Relaxed structures from a DFT study of atomic I adsorbed on Al/Ir-terminated IrAl(110) precovered with 4.9 I per nm²

They can include metastable forms and reference structures, such as a clean host or a free molecule. Learned potentials proposed many of the starting structures, and made any amorphous part.

A slab (Al32I6Ir32), relaxed in rev-vdW-DF2 with the first 32 atoms held:
70
Lattice="10.4141 0 0 -3.4714 9.8185 0 0 0 22.5" pbc="T T F"
Ir 0.868 1.227 6
Al 3.471 1.227 6
Ir 6.075 1.227 6
Al 8.678 1.227 6
Al 0 3.682 6
Ir 2.603 3.682 6
Al 5.207 3.682 6
Ir 7.81 3.682 6
Ir -0.868 6.136 6
Al 1.736 6.136 6
Ir 4.339 6.136 6
Al 6.943 6.136 6
Al -1.736 8.591 6
Ir 0.868 8.591 6
Al 3.471 8.591 6
Ir 6.075 8.591 6
Al 0 0 8.126
Ir 2.603 0 8.126
Al 5.207 0 8.126
Ir 7.81 0 8.126
Ir -0.868 2.455 8.126
Al 1.736 2.455 8.126
Ir 4.339 2.455 8.126
Al 6.943 2.455 8.126
Al -1.736 4.909 8.126
Ir 0.868 4.909 8.126
Al 3.471 4.909 8.126
Ir 6.075 4.909 8.126
Ir -2.603 7.364 8.126
Al 0 7.364 8.126
Ir 2.603 7.364 8.126
Al 5.207 7.364 8.126
Ir 0.88 1.21 10.202
Al 3.491 1.213 10.22
Ir 6.107 1.219 10.208
Al 0.006 3.678 10.237
Ir 2.624 3.676 10.202
Ir 7.815 3.68 10.226
Ir -0.864 6.133 10.226
Ir 4.348 6.124 10.23
Ir 0.886 8.563 10.208
Ir 6.09 8.586 10.23
Al 8.692 1.221 10.272
Al 5.22 3.674 10.267
Al 1.746 6.126 10.272
Al 6.949 6.132 10.302
Al -1.724 8.582 10.267
Al 3.496 8.574 10.288
Ir 4.432 2.32 12.249
Ir -0.71 9.776 12.249
Ir -0.732 2.412 12.271
Ir 0.953 4.795 12.271
Ir 6.149 4.788 12.33
Ir 2.705 7.243 12.317
Ir -2.465 7.335 12.33
Ir 4.486 9.763 12.317
Al 1.807 2.404 12.385
Al 1.871 9.723 12.396
Al 7.019 2.403 12.541
Al 3.523 4.82 12.543
Al -1.732 4.907 12.456
Al 0.074 7.309 12.541
Al 5.282 7.311 12.475
Al -3.37 9.799 12.543
I 3.162 1.446 14.636
I -0.34 3.922 14.655
I 7.386 0.859 14.874
I 5.161 4.986 14.897
I 1.652 7.478 14.874
I 7.434 8.2 14.897

A slab (Al32I6Ir32), relaxed in rev-vdW-DF2 with the first 32 atoms held:
70
Lattice="10.4141 0 0 -3.4714 9.8185 0 0 0 22.5" pbc="T T F"
Ir 0.868 1.227 6
Al 3.471 1.227 6
Ir 6.075 1.227 6
Al 8.678 1.227 6
Al 0 3.682 6
Ir 2.603 3.682 6
Al 5.207 3.682 6
Ir 7.81 3.682 6
Ir -0.868 6.136 6
Al 1.736 6.136 6
Ir 4.339 6.136 6
Al 6.943 6.136 6
Al -1.736 8.591 6
Ir 0.868 8.591 6
Al 3.471 8.591 6
Ir 6.075 8.591 6
Al 0 0 8.126
Ir 2.603 0 8.126
Al 5.207 0 8.126
Ir 7.81 0 8.126
Ir -0.868 2.455 8.126
Al 1.736 2.455 8.126
Ir 4.339 2.455 8.126
Al 6.943 2.455 8.126
Al -1.736 4.909 8.126
Ir 0.868 4.909 8.126
Al 3.471 4.909 8.126
Ir 6.075 4.909 8.126
Ir -2.603 7.364 8.126
Al 0 7.364 8.126
Ir 2.603 7.364 8.126
Al 5.207 7.364 8.126
Ir 0.877 1.215 10.23
Ir 6.078 1.224 10.226
Ir 2.619 3.677 10.23
Ir 7.829 3.654 10.208
Ir -0.836 6.128 10.208
Ir 4.351 6.119 10.202
Al 6.963 6.122 10.22
Ir 0.872 8.589 10.226
Al 3.477 8.587 10.237
Ir 6.095 8.586 10.202
Al 3.477 1.223 10.302
Al 8.689 1.216 10.272
Al 0.025 3.665 10.288
Al 5.219 3.672 10.267
Al 1.749 6.13 10.272
Al -1.723 8.583 10.267
Ir 6.232 4.867 12.249
Ir -2.511 7.229 12.249
Ir -0.767 2.334 12.317
Ir 4.478 2.425 12.33
Ir 1.015 4.854 12.317
Ir 2.74 7.322 12.271
Ir -0.794 9.697 12.33
Ir 4.424 9.704 12.271
Al -1.6 4.814 12.396
Al 5.279 7.313 12.385
Al 1.811 2.402 12.475
Al 7.017 2.4 12.541
Al 3.573 4.89 12.543
Al 0.077 7.312 12.541
Al -3.419 9.729 12.543
Al 1.739 9.816 12.456
I 6.634 6.355 14.636
I 3.132 8.831 14.655
I 1.69 0.076 14.897
I 8.595 2.568 14.874
I 3.962 3.291 14.897
I 0.443 5.768 14.874

A slab (Al32I6Ir32), relaxed in rev-vdW-DF2 with the first 32 atoms held:
70
Lattice="10.4141 0 0 -3.4714 9.8185 0 0 0 22.5" pbc="T T F"
Ir 0.868 1.227 6
Al 3.471 1.227 6
Ir 6.075 1.227 6
Al 8.678 1.227 6
Al 0 3.682 6
Ir 2.603 3.682 6
Al 5.207 3.682 6
Ir 7.81 3.682 6
Ir -0.868 6.136 6
Al 1.736 6.136 6
Ir 4.339 6.136 6
Al 6.943 6.136 6
Al -1.736 8.591 6
Ir 0.868 8.591 6
Al 3.471 8.591 6
Ir 6.075 8.591 6
Al 0 0 8.126
Ir 2.603 0 8.126
Al 5.207 0 8.126
Ir 7.81 0 8.126
Ir -0.868 2.455 8.126
Al 1.736 2.455 8.126
Ir 4.339 2.455 8.126
Al 6.943 2.455 8.126
Al -1.736 4.909 8.126
Ir 0.868 4.909 8.126
Al 3.471 4.909 8.126
Ir 6.075 4.909 8.126
Ir -2.603 7.364 8.126
Al 0 7.364 8.126
Ir 2.603 7.364 8.126
Al 5.207 7.364 8.126
Ir 0.894 1.208 10.208
Ir 6.079 1.227 10.226
Al 8.692 1.218 10.229
Ir 2.621 3.676 10.227
Ir 7.824 3.668 10.205
Ir -0.841 6.118 10.209
Ir 4.344 6.136 10.226
Al 6.957 6.127 10.229
Ir 0.886 8.585 10.227
Ir 6.089 8.577 10.204
Al 3.491 1.215 10.297
Al 0.02 3.667 10.262
Al 5.211 3.684 10.275
Al 1.754 6.123 10.298
Al -1.714 8.575 10.261
Al 3.474 8.592 10.275
Ir -0.768 2.321 12.252
Ir 4.46 2.409 12.33
Ir 0.979 4.776 12.314
Ir 6.226 4.887 12.268
Ir -2.503 7.23 12.252
Ir 2.725 7.319 12.33
Ir -0.756 9.685 12.313
Ir 4.489 9.796 12.268
Al 6.975 2.462 12.435
Al 5.239 7.372 12.435
Al 1.817 2.362 12.461
Al -1.621 4.801 12.479
Al 0.082 7.271 12.461
Al -3.356 9.711 12.479
Al 3.547 4.885 12.561
Al 1.812 9.795 12.561
I 8.324 1.508 14.64
I 6.588 6.418 14.641
I 1.709 0.12 14.868
I 3.987 3.298 14.904
I -0.028 5.029 14.869
I 2.252 8.205 14.904

A slab (Al32I6Ir32), relaxed in rev-vdW-DF2 with the first 32 atoms held:
70
Lattice="10.4141 0 0 -3.4714 9.8185 0 0 0 22.5" pbc="T T F"
Ir 0.868 1.227 6
Al 3.471 1.227 6
Ir 6.075 1.227 6
Al 8.678 1.227 6
Al 0 3.682 6
Ir 2.603 3.682 6
Al 5.207 3.682 6
Ir 7.81 3.682 6
Ir -0.868 6.136 6
Al 1.736 6.136 6
Ir 4.339 6.136 6
Al 6.943 6.136 6
Al -1.736 8.591 6
Ir 0.868 8.591 6
Al 3.471 8.591 6
Ir 6.075 8.591 6
Al 0 0 8.126
Ir 2.603 0 8.126
Al 5.207 0 8.126
Ir 7.81 0 8.126
Ir -0.868 2.455 8.126
Al 1.736 2.455 8.126
Ir 4.339 2.455 8.126
Al 6.943 2.455 8.126
Al -1.736 4.909 8.126
Ir 0.868 4.909 8.126
Al 3.471 4.909 8.126
Ir 6.075 4.909 8.126
Ir -2.603 7.364 8.126
Al 0 7.364 8.126
Ir 2.603 7.364 8.126
Al 5.207 7.364 8.126
Ir 0.882 1.213 10.205
Ir 6.093 1.222 10.227
Al 0.014 3.671 10.229
Ir 2.631 3.662 10.209
Ir 7.815 3.681 10.226
Ir -0.854 6.122 10.205
Ir 4.357 6.131 10.227
Al -1.722 8.581 10.229
Ir 0.895 8.572 10.209
Ir 6.079 8.59 10.226
Al 3.492 1.212 10.261
Al 8.681 1.229 10.275
Al 5.226 3.669 10.297
Al 1.757 6.121 10.261
Al 6.946 6.138 10.275
Al 3.491 8.578 10.297
Ir 4.451 2.322 12.314
Ir -0.718 2.432 12.269
Ir 0.969 4.774 12.252
Ir 6.195 4.864 12.331
Ir 2.715 7.231 12.314
Ir -2.453 7.341 12.269
Ir -0.767 9.684 12.252
Ir 4.46 9.774 12.331
Al 0.032 0.007 12.434
Al -1.703 4.917 12.434
Al 1.851 2.346 12.479
Al 3.553 4.817 12.46
Al 0.116 7.255 12.478
Al 1.817 9.727 12.46
Al 7.019 2.431 12.562
Al 5.283 7.34 12.562
I -0.355 3.966 14.64
I -2.092 8.874 14.64
I 7.459 0.843 14.905
I 3.444 2.571 14.871
I 5.721 5.752 14.905
I 1.708 7.485 14.87

A slab (Al32I5Ir32), relaxed in rev-vdW-DF2 with the first 32 atoms held:
69
Lattice="10.4141 0 0 -3.4714 9.8185 0 0 0 22.5" pbc="T T F"
Ir 0.868 1.227 6
Al 3.471 1.227 6
Ir 6.075 1.227 6
Al 8.678 1.227 6
Al 0 3.682 6
Ir 2.603 3.682 6
Al 5.207 3.682 6
Ir 7.81 3.682 6
Ir -0.868 6.136 6
Al 1.736 6.136 6
Ir 4.339 6.136 6
Al 6.943 6.136 6
Al -1.736 8.591 6
Ir 0.868 8.591 6
Al 3.471 8.591 6
Ir 6.075 8.591 6
Al 0 0 8.126
Ir 2.603 0 8.126
Al 5.207 0 8.126
Ir 7.81 0 8.126
Ir -0.868 2.455 8.126
Al 1.736 2.455 8.126
Ir 4.339 2.455 8.126
Al 6.943 2.455 8.126
Al -1.736 4.909 8.126
Ir 0.868 4.909 8.126
Al 3.471 4.909 8.126
Ir 6.075 4.909 8.126
Ir -2.603 7.364 8.126
Al 0 7.364 8.126
Ir 2.603 7.364 8.126
Al 5.207 7.364 8.126
Ir 0.881 1.204 10.222
Ir 6.084 1.222 10.225
Al 0.023 3.665 10.243
Ir 2.63 3.677 10.222
Ir 7.83 3.659 10.2
Ir -0.84 6.126 10.2
Ir 4.346 6.124 10.217
Al 6.957 6.127 10.234
Ir 0.876 8.585 10.225
Ir 6.089 8.589 10.217
Al 3.487 1.216 10.3
Al 8.695 1.211 10.296
Al 5.22 3.675 10.266
Al 1.756 6.127 10.296
Al -1.725 8.582 10.266
Al 3.478 8.587 10.258
Ir -0.73 2.424 12.307
Ir 4.482 2.434 12.335
Ir 0.943 4.789 12.306
Ir 6.204 4.864 12.267
Ir -2.518 7.258 12.267
Ir 2.721 7.338 12.325
Ir -0.801 9.691 12.335
Ir 4.402 9.717 12.326
Al 1.866 2.363 12.397
Al 7.054 2.399 12.442
Al -1.678 4.869 12.385
Al 0.09 7.278 12.442
Al 5.273 7.318 12.389
Al 5.197 0.007 12.461
Al 3.517 4.9 12.556
Al -3.447 9.779 12.556
I -0.299 3.893 14.683
I 6.635 6.355 14.658
I 3.137 8.827 14.701
I 1.692 0.073 14.907
I 3.969 3.292 14.906
